{"compound": "Hf3Tc2Ni", "space_group": "P4/mmm", "method": "r²SCAN", "elastic shear modulus [GPa]": 81, "modulus of elasticity [GPa]": 211}
{"compound": "BiIrO4", "space_group": "P2_1/c", "method": "r²SCAN", "remark": "the magnetic order is undecided", "total magnetic moment per atom [Bohr magnetons per atom]": 0.00}
{"compound": "TaNb15B16", "space_group": "Cmm2", "method": "r²SCAN", "theoretical density [g/cm^3]": 7.95, "energy relative to the most stable decomposition products [meV per atom]": 0, "cohesive energy per atom [eV atom⁻¹]": 7.21, "total DOS at the Fermi energy [per eV per atom]": 0.22}
{"compound": "stannite silver zinc tin sulfide", "method": "r²SCAN", "surface energy γ of the (001) face with its energetically favored termination [J m⁻²]": 0.376}
{"compound": "RbGaTe2", "space_group": "I4/mcm", "method": "HSE06", "enthalpy of formation [eV atom⁻¹]": -0.82}
{"compound": "Cd2ZnSe3", "space_group": "Imm2", "system": "neutral Se vacancy", "method": "HSE06", "change in net magnetic moment per vacancy [μ_B]": 0.00}
{"compound": "ZnAl2GeN4", "space_group": "I-42m", "method": "r²SCAN", "enthalpy of formation [eV atom⁻¹]": -0.97}
{"compound": "pyrochlore calcium pyroantimonate", "method": "r²SCAN", "elastic shear modulus [GPa]": 105, "modulus of elasticity [GPa]": 259}